formula, system, theory, remark, result
neutral Cr atom interacting with a neutral Cs atom in vacuum, "spin-polarized (unrestricted), lowest state found", scalar-relativistic r2SCAN, -, net number of unpaired spins (0.8 Å apart) 1; net number of unpaired spins (0.9 Å apart) 1; net number of unpaired spins (1 Å apart) 1; net number of unpaired spins (1.1 Å apart) 1; net number of unpaired spins (1.2 Å apart) 3; net number of unpaired spins (1.3 Å apart) 3
"hydroxylated monoclinic HfO2(-111) with 2.3 terminal OH, 2.3 bridging OH and 2.3 H2O per nm², with SiCl4 adsorbed", "coverage 0.76 per nm², reacted: split into SiCl3 (on Hf and O) and Cl (unbound), 1 Si-Cl bond opened", rev-vdW-DF2//r2SCAN+rVV10, not checked against measurements; other products may be lower, reactive adsorption energy from the gas (negative if exothermic) -2.15 eV